Q: What does r2SCAN+rVV10//rev-vdW-DF2 give for the reaction Cu(hfac)(vtms)* → Cu(vtms)* + hfac* on Al-terminated θ-CuAl2(001) precovered with 13.7 H per nm² (1.83 nm² cell, hfac: hexafluoroacetylacetonate, vtms: vinyltrimethylsilane, SiC5H12) (remark: the same calculation in rev-vdW-DF2 missed its lab check on clean surfaces' barriers; the surface itself rearranges; the layer rearranges into a higher form than its reference, and a lower one may exist; may include a further rebuilding of the surface; it binds differently on the clean surface)?
A: The transition-state destabilisation relative to the clean surface, both energies referenced to the gas (positive = less stable) is 0.70 eV.

Q: What does optB88-vdW//rev-vdW-DF2 give for the reaction Ni(EtCp)2* → Ni(EtCp)* + (EtCp)* on Ni/Si-terminated NiSi(111) precovered with 1.3 (EtCp) per nm² (in-plane cell area 1.54 nm²) (remark: the same calculation in rev-vdW-DF2 missed its lab check on clean surfaces' barriers; DFT didn't follow the whole path; the clean surface's cell may differ in width; the clean surface's value is doubtful)?
A: The transition-state destabilisation relative to the clean surface, both energies referenced to the gas (positive = less stable) is 0.51 eV.

Task: estimate the r2SCAN+rVV10//rev-vdW-DF2 result for TaF$_{5}$* → TaF$_{4}$* + F* on H-precovered, Si-terminated TaSi$_{2}$(10$\bar{1}$2) (13.8 H/nm²) (in-plane cell area 1.53 nm²) (remark: the same calculation in rev-vdW-DF2 missed its lab check on clean surfaces' barriers; the layer rearranges into a higher form than its reference, and a lower one may exist; it binds differently on the clean surface).
Answer: transition-state destabilisation relative to the clean surface, both energies referenced to the gas (positive = less stable) 0.60 eV

Q: What does rev-vdW-DF2 give for Si$_{3}$H$_{8}$* → SiH$_{3}$SiHSiH$_{3}$* + H* on a CoSi(100) slab (Co/Si-terminated) with a preadsorbed Cp coverage of 1.9 nm⁻² (in-plane cell area 1.56 nm²) (remark: this method missed its lab check on clean surfaces' barriers; the clean surface's cell may differ in width; the clean surface's value is doubtful)?
A: The transition-state destabilisation relative to the clean surface, both energies referenced to the gas (positive = less stable) is 0.38 eV.